Simulation summary

Ti3Ir2CuGaAl2 [Amm2], point defect Ga_Ir[0], 27-atom supercell, referenced to the pure elements | DFT-LDA (remark: doubtful: it includes the strain energy of another functional's geometry) | ΔE_f: 1.4 eV
Mg2CdZn5O8 [P3m1], point defect Zn_i[0], 48-atom supercell, referenced to the pure elements | GGA-PBEsol | ΔE_f: 1.2 eV
HfZr5N6 [P-6m2], point defect Zr_Hf[0], 48-atom supercell, referenced to the pure elements | r2SCAN+SOC (remark: doubtful: it includes the strain energy of another functional's geometry) | ΔE_f: -0.1 eV
antiperovskite rubidium auride oxide, point defect Va_O[0], 40-atom supercell, referenced to the pure elements | MACE-MPA-0 (machine-learned potential) | ΔE_f: 2.7 eV
Nb2WAlC2 [P3m1], point defect Va_W[0] (6-fold site), 48-atom supercell, referenced to the pure elements | HSE06 hybrid DFT (remark: doubtful: it includes the strain energy of another functional's geometry) | ΔE_f: 1.8 eV
NbMoSe4, point defect Va_Se[0] (next to 2 Mo and 1 Nb) in a sheet, 36-atom supercell, referenced to the pure elements | HSE06 hybrid DFT (remark: doubtful: it includes the strain energy of another functional's geometry) | ΔE_f: 2.5 eV
GeSi2C2Sn [P1], point defect Va_C[0] (site 1 of 3), 24-atom supercell, referenced to the pure elements | HSE06 hybrid DFT (remark: doubtful: it includes the strain energy of another functional's geometry) | ΔE_f: -1.0 eV
ZrTa3Nb4 [P4/mmm], point defect Va_Zr[0], 32-atom supercell, referenced to the pure elements | r2SCAN meta-GGA | ΔE_f: 1.8 eV
RbMgBO3 [P213], point defect Li_i[0], 24-atom supercell, referenced to the pure elements | LAK (remark: doubtful: it includes the strain energy of another functional's geometry) | ΔE_f: 1.8 eV
La3Pd2CuIn3 [P31m], point defect Va_In[0], 27-atom supercell, referenced to the pure elements | r2SCAN meta-GGA | ΔE_f: 1.9 eV
NaBiZr2O6 [C2/m], point defect Na_i[0], 30-atom supercell, referenced to the pure elements | vdW-DF-C09 (remark: doubtful: it includes the strain energy of another functional's geometry) | ΔE_f: -0.3 eV
CaPd2GeSi [P4/nmm], point defect Ge_Pd[0] (4-fold site), 40-atom supercell, referenced to the pure elements | optB88-vdW (remark: doubtful: it includes the strain energy of another functional's geometry) | ΔE_f: 1.2 eV
CaCu6Al6 [C2/m], point defect Va_Al[0] (site 3 of 3), 26-atom supercell, referenced to the pure elements | r2SCAN meta-GGA | ΔE_f: 1.9 eV
YScAgCu [P4mm], point defect Y_Sc[0], 32-atom supercell, referenced to the pure elements | GGA-PBEsol | ΔE_f: 0.1 eV
Ca2Rh3Ni [R-3m], neutral H interstitial, 24-atom cell, from the pure elements | r2SCAN+rVV10+SOC (remark: doubtful: it includes the strain energy of another functional's geometry) | ΔE_f: -0.3 eV
PdAg3 [P63/mmc], point defect Pd_Ag[0], supercell size: 24 atoms, chemical potential limit: Pd-rich | AM05 (remark: doubtful: it includes the strain energy of another functional's geometry) | ΔE_f: 0.1 eV